{"formula": "monoclinic KYSiSe4", "sg": "P2_1", "xc": "r2SCAN+rVV10", "volume [Å3/atom]": 27}
{"formula": "ATO-framework SiO2 at T = 264 K and P = 3.5 bar", "xc": "PBE-D3(BJ)", "excess energy over the quartz structure [kJ/mol per T]": 8.5}
{"formula": "OV⁰ in 3C-SiC with side C", "xc": "VASP (PBE, k-mesh)", "E_ZPL [eV]": 0.9537, "Huang–Rhys parameter S": 1.89, "excited-state radiative lifetime [ns]": 99.0}
{"formula": "tetragonal Pd2CuAg5", "sg": "I4mm", "case": "(114) face", "xc": "RPBE", "RPBE adsorption energy of CO [eV]": -1.04}
{"formula": "ScFe6B6", "sg": "Cmmm", "xc": "r2SCAN", "volume [Å3/atom]": 9}
{"formula": "rhombohedral tin(II) iodide", "sg": "R-3m", "xc": "rev-vdW-DF2", "crystallographic density Dx [g/cc]": 5.05, "E_compound − E_competing phases [meV atom⁻¹]": -260, "expt.": "SnI2 (monoclinic, C2/m): density = 5.28 g/cm³"}
{"formula": "trigonal RePt3B", "sg": "P-3m1", "xc": "r2SCAN", "volume [Å3/atom]": 13}
{"formula": "Pd(100)|NiO|MgO at +2% strain", "xc": "PBE+U", "work function Φ [eV]": 3.34, "energy of ordering (ΔE_order) [meV]": 75.6, "ideal work of separation [J m-2]": 0.813}